Calculated properties

nickel metavanadate (NiV$_2$O$_6$) (C2/c) by r²SCAN+U => capacity on filling it with Li 102 mAh/g